Computed values

Compound	Theory	Remark	Result
amorphous In0.75Zn0.13Ge0.12O1.495	r2SCAN+rVV10	a learned potential made the glass	mass density ρ<sub>m</sub> 6.450 g/cm3; elastic modulus (E) 102 GPa; avg. CN of cations 5.36; bond length averaged over all bonds 2.111 angstrom; energy of formation ΔE<sub>f</sub> -1.76 eV atom⁻¹
non-crystalline Zr<sub>18.3</sub>Hf<sub>9.3</sub>Y<sub>6.9</sub>O<sub>65.5</sub>	r2SCAN with HSE06's shift	a learned potential made the glass	calculated Tauc bandgap E<sub>g</sub> 5.25 eV; refractive index (633 nm) 2.127
non-crystalline Ge<sub>17.3</sub>Si<sub>9.4</sub>B<sub>8</sub>O<sub>65.3</sub>	r2SCAN+rVV10	a learned potential made the glass	mass density ρ<sub>m</sub> 2.986 g/cm3; elastic modulus (E) 42.6 GPa; avg. CN of cations 3.77; bond length averaged over all bonds 1.644 angstrom; energy of formation ΔE<sub>f</sub> -2.22 eV atom⁻¹
amorphous Si61Ge34Zn5 oxide	r2SCAN+rVV10	a learned potential made the glass	mass density ρ<sub>m</sub> 2.818 g/cm3; elastic modulus (E) 53.7 GPa; avg. CN of cations 4.00; bond length averaged over all bonds 1.678 angstrom; energy of formation ΔE<sub>f</sub> -2.47 eV atom⁻¹
amorphous As45Te35Se15S5	r2SCAN with HSE06's shift	a learned potential made the glass; this method failed a lab check: Tauc gap, between like materials	calculated Tauc bandgap E<sub>g</sub> 0.882 eV
non-crystalline silicon-sulfur (23 at.% Si and 77 at.% S)	r2SCAN with HSE06's shift	a learned potential made the glass; this method failed a lab check: Tauc gap, between like materials	calculated Tauc bandgap E<sub>g</sub> 3.02 eV
amorphous Zn52Ga22In20Sn6 oxide	r2SCAN+rVV10	a learned potential made the glass	mass density ρ<sub>m</sub> 5.890 g/cm3; elastic modulus (E) 103 GPa; avg. CN of cations 4.70; bond length averaged over all bonds 2.016 angstrom; energy of formation ΔE<sub>f</sub> -1.73 eV atom⁻¹
non-crystalline Si<sub>22.2</sub>Zr<sub>9.5</sub>Al<sub>7.9</sub>O<sub>30.2</sub>N<sub>30.2</sub>	r2SCAN with HSE06's shift	a learned potential made the glass	calculated Tauc bandgap E<sub>g</sub> 3.72 eV; refractive index (633 nm) 2.027
non-crystalline Ti/Zr-doped Al<sub>2</sub>O<sub>3</sub> (13 cation % Ti and 8 cation % Zr)	r2SCAN+rVV10	a learned potential made the glass	mass density ρ<sub>m</sub> 3.489 g/cm3; elastic modulus (E) 157 GPa; avg. CN of cations 4.88; bond length averaged over all bonds 1.862 angstrom; energy of formation ΔE<sub>f</sub> -3.27 eV atom⁻¹
non-crystalline Hf<sub>29.1</sub>Zr<sub>7.4</sub>Al<sub>2.3</sub>O<sub>30.6</sub>N<sub>30.6</sub>	DFT (r2SCAN)	a learned potential made the glass	ε<sub>s</sub> 25.9
non-crystalline Si<sub>24.9</sub>Zr<sub>9.7</sub>Al<sub>4.3</sub>O<sub>32.4</sub>N<sub>28.7</sub>	DFT (r2SCAN)	a learned potential made the glass	ε<sub>s</sub> 10.9
amorphous iron-chromium-silicon-boron (73 at.% Fe, 6 at.% Cr, 5 at.% Si and 16 at.% B)	DFT (r2SCAN)	a learned potential made the glass	mass density ρ<sub>m</sub> 7.145 g/cm3; average number of nearest neighbors per atom 12.2; bond length averaged over all bonds 2.503 angstrom; energy of formation ΔE<sub>f</sub> 0.0431 eV atom⁻¹
non-crystalline germanium-antimony-tellurium-selenium (20 at.% Ge, 15 at.% Sb, 37 at.% Te and 28 at.% Se)	DFT (r2SCAN)	a learned potential made the glass	ε<sub>s</sub> 22.1
amorphous iron-titanium-cobalt-niobium (62 at.% Fe, 14 at.% Ti, 13 at.% Co and 11 at.% Nb)	DFT (r2SCAN)	a learned potential made the glass	mass density ρ<sub>m</sub> 7.500 g/cm3; average number of nearest neighbors per atom 12.6; bond length averaged over all bonds 2.667 angstrom; energy of formation ΔE<sub>f</sub> 0.0475 eV atom⁻¹
amorphous Fe69B18Al8Hf5	DFT (r2SCAN)	a learned potential made the glass	mass density ρ<sub>m</sub> 7.570 g/cm3; average number of nearest neighbors per atom 12.1; bond length averaged over all bonds 2.521 angstrom; energy of formation ΔE<sub>f</sub> -0.0444 eV atom⁻¹
non-crystalline Ge<sub>10.5</sub>Nb<sub>8.3</sub>Ti<sub>7</sub>Te<sub>6.1</sub>O<sub>68.1</sub>	DFT (r2SCAN)	a learned potential made the glass	ε<sub>s</sub> 18.3
non-crystalline germanium-arsenic-tellurium-selenium (5 at.% Ge, 13 at.% As, 56 at.% Te and 26 at.% Se)	r2SCAN+rVV10	a learned potential made the glass	mass density ρ<sub>m</sub> 5.191 g/cm3; elastic modulus (E) 17.0 GPa; average number of nearest neighbors per atom 2.37; bond length averaged over all bonds 2.649 angstrom; energy of formation ΔE<sub>f</sub> 0.0496 eV atom⁻¹
amorphous Si44H39N17 at 2.139 g/cm³	DFT (r2SCAN)	a learned potential made the glass	ε<sub>s</sub> 8.25
non-crystalline Ge/Zn-doped SiO<sub>2</sub> (17 cation % Ge and 7 cation % Zn)	r2SCAN+rVV10	a learned potential made the glass	mass density ρ<sub>m</sub> 2.627 g/cm3; elastic modulus (E) 64.0 GPa; avg. CN of cations 3.98; bond length averaged over all bonds 1.660 angstrom; energy of formation ΔE<sub>f</sub> -2.67 eV atom⁻¹
non-crystalline antimony-tellurium (14 at.% Sb and 86 at.% Te)	r2SCAN+rVV10	a learned potential made the glass	mass density ρ<sub>m</sub> 5.804 g/cm3
non-crystalline Al<sub>24.7</sub>Si<sub>12.7</sub>O<sub>62.5</sub>	hybrid DFT (HSE06)	a learned potential made the glass	calculated E<sub>g</sub> including tail states 5.55 eV
amorphous As26Se69S5	r2SCAN+rVV10	a learned potential made the glass	mass density ρ<sub>m</sub> 4.213 g/cm3; elastic modulus (E) 12.2 GPa; average number of nearest neighbors per atom 2.26; bond length averaged over all bonds 2.392 angstrom; energy of formation ΔE<sub>f</sub> 0.00829 eV atom⁻¹
amorphous Si89B11 oxynitride with 10% N	r2SCAN+rVV10	a learned potential made the glass	mass density ρ<sub>m</sub> 2.299 g/cm3; elastic modulus (E) 79.6 GPa; avg. CN of cations 3.88; bond length averaged over all bonds 1.615 angstrom; energy of formation ΔE<sub>f</sub> -2.69 eV atom⁻¹
amorphous Sb26In17Te30Se27	DFT (r2SCAN)	a learned potential made the glass	ε<sub>s</sub> 28.1
amorphous titanium-tungsten-boron (63 at.% Ti, 23 at.% W and 14 at.% B)	DFT (r2SCAN)	a learned potential made the glass	mass density ρ<sub>m</sub> 8.021 g/cm3; average number of nearest neighbors per atom 12.1; bond length averaged over all bonds 2.790 angstrom; energy of formation ΔE<sub>f</sub> -0.00951 eV atom⁻¹
non-crystalline Si<sub>15.2</sub>Al<sub>10.8</sub>P<sub>7.8</sub>O<sub>66.2</sub>	r2SCAN+rVV10	a learned potential made the glass	mass density ρ<sub>m</sub> 2.429 g/cm3; elastic modulus (E) 71.7 GPa; avg. CN of cations 4.04; bond length averaged over all bonds 1.644 angstrom; energy of formation ΔE<sub>f</sub> -2.88 eV atom⁻¹
non-crystalline Nb-doped Al<sub>2</sub>O<sub>3</sub> (17 cation % Nb)	DFT (r2SCAN)	a learned potential made the glass	ε<sub>s</sub> 11.2
non-crystalline germanium-silicon-tellurium-selenium (20 at.% Ge, 14 at.% Si, 24 at.% Te and 42 at.% Se)	r2SCAN with HSE06's shift	a learned potential made the glass; this method failed a lab check: Tauc gap, between like materials	calculated Tauc bandgap E<sub>g</sub> 1.04 eV
amorphous Y36Al27La27Sr10 oxynitride with 20% N	r2SCAN with HSE06's shift	a learned potential made the glass	calculated Tauc bandgap E<sub>g</sub> 3.81 eV; refractive index (633 nm) 2.032
non-crystalline silicon-tellurium-selenium (37 at.% Si, 40 at.% Te and 23 at.% Se)	DFT (r2SCAN)	a learned potential made the glass	ε<sub>s</sub> 8.66
non-crystalline (Si<sub>0.8</sub>Zr<sub>0.2</sub>)O<sub>2</sub>	r2SCAN+rVV10	a learned potential made the glass	mass density ρ<sub>m</sub> 2.703 g/cm3; elastic modulus (E) 59.4 GPa; avg. CN of cations 4.17; bond length averaged over all bonds 1.709 angstrom; energy of formation ΔE<sub>f</sub> -3.08 eV atom⁻¹
amorphous Ge49Se28S23	r2SCAN with HSE06's shift	a learned potential made the glass	refractive index (1550 nm) 3.222